Computed values

| Formula | Symmetry | Case | Method | Remark | Result |
|---|---|---|---|---|---|
| Al4MoPt2 | R-3m | cell parameters taken from CrPt2Al4 | PBEsol | - | bulk modulus K 187 GPa |
| monoclinic benzene (C6H6) | P21/c | - | mBEEF | - | conduction-band effective mass 1.66 mₑ |
| O3Te | P6322 | - | SCAN | - | median ħω of optical transitions 7.971 eV |
| CsHfCl3 | P63/mmc | - | PBEsol | - | V/N 27.3 Å3/atom |
| InSb | Pmna | -3% strain applied along the [001] axis | v2-sregTM | - | N(E) within ~0.4 eV of EF 0.517 states/eV per atom |
| C4H6N10 | P21/c | - | HSE06+D3(BJ) | - | computed band gap 2.37 eV |
| CrLa2MgO6 | R-3 | under biaxial strain of -0.8% in the (0001) plane | PBEsol | - | reflectance R at λ = 589 nm 18.69 %; n(589 nm) 2.512; imaginary refractive index (589 nm) 0.151; n(193 nm) 2.132; imaginary refractive index (193 nm) 1.281 |
| In2SnGeSe4 | P2/m | - | HSE06 | - | computed band gap 0.00 eV |
| BaCu2O2 | I41/amd | +2% [100] uniaxial strain, lateral dimensions fixed | optB88-vdW | - | hole effective mass (harmonic mean over directions) 0.951 mₑ |
| IrIn2 | Fddd | - | vdW-DF3-opt1 | - | V/N 19.8 Å3/atom |
| Co2Cu2Ni3 | R3m | - | EAM (force field) | - | polycrystalline shear modulus in the Voigt-Reuss-Hill approximation 70.60 GPa; Young's modulus (Voigt–Reuss–Hill average) 183.9 GPa; stiffness matrix element C11 279.2 GPa; stiffness matrix element C12 109.4 GPa; stiffness matrix element C13 83.02 GPa; stiffness matrix element C33 286.5 GPa |
| V5Pd | C2/m | -1.5% biaxial strain in the (001) plane | optPBE-vdW | - | N(E) within ~0.2 eV of EF 0.932 states/eV per atom |
| RuGe | C2/m | on the lattice of CoGe | optPBE-vdW | - | N(E) within ~0.2 eV of EF 0.771 states/eV per atom |
| FeLaO6PbSn | Pc | - | r2SCAN | not the ground state | bulk modulus K 168 GPa |
| LiMoO4Rb | P31c | under biaxial strain of -0.5% in the (0001) plane | r2SCAN | doubtful | hole effective mass (harmonic mean over directions) 3.696 mₑ |
| AsInPbSe | R3m | - | HSE06 | - | computed Eg^dir 1.301 eV |